formula & symmetry & case & functional & remark & result \\
\hline
Zn$_{2}$SnO$_{4}$ (P$_{4122}$) with Si at 1.5×10²¹ cm⁻³ on 6.25% of Zn sites & - & ordered neutral dopant array, site with 4 oxygen neighbours, undoped r2SCAN cell, site symmetry 2 & r2SCAN meta-GGA & not checked against measurements; another form is close in energy, and other methods may prefer it & SOC-induced change in E$_{F}$ − E$_{CBM}$ (undoped host, rigid-band approximation, same electron concentration) -0.001 eV \\
MoCl$_{4}$* + SiI$_{3}$* → MoCl$_{3}$* + SiClI$_{3}$* on Mo/Si-terminated t-MoSi$_{2}$(110) & - & - & rev-vdW-DF2 & - & length of the breaking Mo-Cl bond in the transition state 3.45 Å; length of the forming Cl-Si bond in the transition state 2.65 Å; TS imaginary mode frequency with a frozen slab (absolute value) 98 cm-1; net atomic Bader charges summed over the adsorbate in the transition state -1.55 e; zero-point vibrational energy correction to the forward reaction barrier -0.02 eV \\
Al(dmap)(CH3)2 adsorbed on Al-terminated Ni2Al3(10-11) & - & dmap: 1-dimethylamino-2-propoxide & optB88-vdW//rev-vdW-DF2 & the same calculation in rev-vdW-DF2 missed its lab check & E$_{ads}$ (negative if bound) -1.69 eV; formation energy with Al(s), CH$_{4}$(g), H$_{2}$O(g), NH$_{3}$(g) and H$_{2}$(g) as reference species 2.22 eV \\
Ta & Im$\bar{3}$m, no. 229 & Ga solute & PBEsol on r2SCAN geometries & the same calculation in r2SCAN missed its lab check on differences between solutes & equilibrium vacancy-mechanism diffusion activation energy Q, measured from its lowest-energy site 3.72 eV \\
ethyl mercaptan adsorbed on the clean (10$\bar{1}$0) surface of ruthenium & - & coverage 1.09 per nm², reacted: split into C2H5S (on Ru) and H (on Ru), 1 S-H bond opened & r2SCAN+rVV10 & this method missed its lab check; other products may be lower & reactive adsorption energy E$_{ads}$ vs. gas-phase adsorbate (more negative = stronger binding) -3.18 eV \\
non-crystalline In–Ga–Zn oxide with [In]:[Ga]:[Zn] = 2:1:2 & - & Ga atom (bonded to 4 O; 3.44 Å from the defect) at an O vacancy holding one H (charge +1; as H on metal; the missing O was bonded to 2 In and 1 Zn; nearest metals In at 2.1 Å, Zn at 2.5 Å, Zn at 2.6 Å, In at 2.7 Å and Zn at 3.2 Å) & HSE06 on r2SCAN geometries & such values missed their lab check; a learned potential made the glass & ⁷¹Ga quadrupole coupling constant (C_Q) 15.1 MHz \\
amorphous In-Ga-Zn oxide (In:Ga:Zn = 5:1:3) & - & Zn atom (bonded to 4 O; 3.11 Å from the defect) at interstitial H (charge -1; as a hydroxyl; nearest metals Zn at 2.5 Å, Zn at 2.8 Å, In at 2.8 Å, In at 2.8 Å and Zn at 2.8 Å) & r2SCAN meta-GGA & such values missed their lab check; a learned potential made the glass; it may ionize in a larger cell; metals trap two of the electrons, and in HSE06 such forms are almost never as stable as charge +1; includes a lasting rearrangement of the glass; the sign means little, as η is near 1 & nuclear quadrupole coupling constant C_Q of ⁶⁷Zn -17.5 MHz; η (EFG) 0.97 \\
HfZrO4 & Pc & vacancy of O next to a vacancy of Zr, on the O site with 1 Hf + 2 Zr neighbours at a mean 2.11 Å, net spin 0 μB at charge 0 and 1 μB at charge -1 & HSE06 hybrid DFT & one charge is never the lowest (negative U); such values missed their lab check & 1D effective phonon energy ħΩ, charge 0, 0/-1 CCD 75 meV; lattice relaxation energy in charge state -1, starting from the relaxed structure of charge state 0 3.81 eV; Huang–Rhys factor S for relaxation in charge state -1 from the geometry of charge state 0 110; 1D effective phonon energy ħΩ, charge -1, 0/-1 CCD 34 meV \\